DFT results

According to PBE0-D3(BJ)/SMD//B3LYP-D4, the aqueous cleavage of the Zn-O bond of Zn(OH)(H2O)2-OIn(OH)2(H2O) (a cluster model of an oxide of In, Ga, Zn or Sn, such as IGZO or ITO) by HF with H3O⁺ (3 additional explicit water molecules, 1 M preassociated etchant, incoming ligand binds to the metal first) (remark: this method missed its lab check; the change with temperature is unreliable; the metal has fewer neighbors than in many solids, so may react far more easily than its film; the metal may hold too few waters; ωB97M-V's barriers on metals are below measured ones; forms with a further bridge, which can be much lower, were left out) has a log10 of the Eyring rate per bond in s⁻¹ (80 °C, 1 mol/L of preassociated etchant) of 7.5. According to r2SCAN, V_Mg-mediated Ni_Mg diffusion in MgO (magnesia) (path: the lowest for long-range travel, charge -2) (remark: a rival form or path lies close; the supercell may bias an open shell's anisotropy; not checked against measurements) has a lowest principal value of the saddle's elastic dipole less the ground state's orientation average (positive if it expands the crystal) of 0.9 eV, a middle principal value of the saddle's elastic dipole less the ground state's orientation average (positive if it expands the crystal) of 1.1 eV and a highest principal value of the saddle's elastic dipole less the ground state's orientation average (positive if it expands the crystal) of 14.3 eV. At the DLPNO-CCSD(T)/CBS//B3LYP-D4 plus ωB97M-V/SMD solvation level, the aqueous-phase reaction of OH⁻ with Si(SiH3)2(OH)-SiH3 (Si cluster model) that breaks the Si-Si bond (3 additional explicit water molecules, 1 M etchant, associative mechanism) (remark: this method missed its lab check) shows a Gibbs energy of the reactant complex relative to the separated reactants (25 °C) of -18.9 kJ/mol, a Gibbs energy of the first transition state relative to the separated reactants (Si-O forms and H transfer, 25 °C) of 42.9 kJ/mol, a Gibbs energy of the first intermediate relative to the separated reactants (adduct, 25 °C) of 16.6 kJ/mol, a Gibbs energy of the second transition state relative to the separated reactants (Si-Si breaks, 25 °C) of 31.7 kJ/mol, a Gibbs energy of the second intermediate relative to the separated reactants (with the bond broken and a new group on the center, 25 °C) of 11.6 kJ/mol and a Gibbs energy of the third transition state relative to the separated reactants (H transfer, 25 °C) of 12.4 kJ/mol. At the r2SCAN+rVV10//rev-vdW-DF2 level, IrF3(ads) → IrF2(ads) + F(ads) on Si-terminated IrSi(011) (axes b < a < c) (remark: this method puts whole depositions too far uphill) shows a reaction energy (each species adsorbed separately) of -0.96 eV. According to ωB97M-V//r2SCAN+rVV10, the reaction Ga(hfac)2* + Hhfac(g) → Ga(hfac)3* + H* (on O) at a top Ga atom (originally bonded to 3 O) on bare β-Ga2O3(010) (1.37 nm² cell) (remark: not checked against measurements; a state may be metastable; crowded by its periodic images; the surface is metastable, as it has a lower form) has a reaction energy of the ligand's uptake of -2.30 eV. According to HSE06-D3(BJ)//r2SCAN+rVV10, the reaction O-HfCl3* + H2 → O-HfHCl2* + HCl (co-reactant's ligand exchange; following O-H* + HfCl4 → O-HfCl3* + HCl; the grafted Hf is bonded to one O and one OH of the surface) on low-cristobalite SiO2(101) with 4.9 single silanol groups per square nanometre (1.63 nm² supercell) (remark: not checked against measurements) has an adsorption energy before reaction (negative if bound) of -0.10 eV, a reaction energy (from the separated reactants to the separated products) of 1.86 eV, a reaction energy (from the separated reactants to the adsorbed products, before desorption) of 1.45 eV and a desorption energy of the gaseous product of 0.41 eV. According to transition-state theory on rev-vdW-DF2//r2SCAN+rVV10, the reaction Hf(NMe2)4 → Hf(NMe2)3* + NMe2* (Hf(NMe2)4 = tetrakis(dimethylamido)hafnium) at a full inhibitor layer of CF3COOH (bound by CF3COOH → C2O2F3* + ½ H2; 6.1 per nm²) on bare Cu(111) (1.48 nm² cell, gas at 10 Pa) (remark: not checked against measurements; a lower path may exist; from a constrained structure, not a true saddle; the adsorbed precursor is ionized, so this holds only at about one per cell; the final products' energy is unknown; the inhibitors move aside, over an unknown barrier; with estimated vibrations) has a log10 of the net rate per site in s⁻¹, ignoring competing reactions (150 °C) of -56.9, a log10 of the net rate per site in s⁻¹, ignoring competing reactions (250 °C) of -47.0 and a log10 of the net rate per site in s⁻¹, ignoring competing reactions (350 °C) of -40.3. At the r2SCAN level, the bcc W(110) / 4 atomic planes of W2N (fcc metal with ordered N in half of its octahedral holes)(001) / bcc W(110) junction (bottom/middle/top, surface cell ratio 8:3:8, ε_max = 3%, in-plane rotation of close-packed rows between adjacent crystals 8° (lower interface), 8° (upper interface)) (remark: an idealized interface; a layer is distorted or partly rebuilt; a lower structure may exist) shows a net Bader charge per area of the lower W of 2.2 e/nm², a net Bader charge per area of the W2N of -3.8 e/nm² and a net Bader charge per area of the upper W of 1.6 e/nm². At the scalar-relativistic r2SCAN level, an isolated system of one neutral gallium atom and one neutral xenon atom (lowest unrestricted SCF solution located) shows an expectation value of S² (1.3 Å apart) of 0.76, an expectation value of S² (1.4 Å apart) of 0.76, an expectation value of S² (1.5 Å apart) of 0.76, an expectation value of S² (1.6 Å apart) of 0.76, an expectation value of S² (1.8 Å apart) of 0.76 and an expectation value of S² (2 Å apart) of 0.76. According to ωB97M-V//r2SCAN+rVV10, the reaction CH3S* + H* → MeSH at a full inhibitor layer of methanethiol (bound by MeSH + OH* → CH3S* + H2O; 4.5 per nm²) on amorphous Al2O3 with 7.2 OH/nm² (surface cell area 1.11 nm²) (remark: r2SCAN+rVV10 missed its lab check on layers' densities and losses; an unconfirmed saddle; one patch of a glass that a learned potential made; the slab has a lower form) has an activation barrier of 1.07 eV. At the HSE06 + Boltzmann transport with a constant relaxation time level, NbRh [P2/m] (r2SCAN structure, axes b < a < c) (remark: the same calculation in r2SCAN missed its lab check on Hall coefficients for a constant mean free path; the lattice has imaginary phonons at 295 K in one or more functionals) shows an ordinary weak-field Hall coefficient at 295 K (negative if electron-like) (averaged over directions) of 1.21 ×10⁻¹⁰ m³/C. According to optB88-vdW//rev-vdW-DF2, the reaction RuH2(PF3)4(g) + Al(CH3)3(g) → RuAl(s) + 4 PF3(g) + 1/2 C2H6(g) + 2 CH4(g) (remark: this method missed its lab check, putting depositions too far uphill) has an electronic reaction energy of -0.66 eV, a reaction free energy with each gas at 1 bar (200 °C) of -3.59 eV, a reaction free energy with each gas at 1 bar (300 °C) of -4.18 eV and a reaction free energy with each gas at 1 bar (400 °C) of -4.76 eV.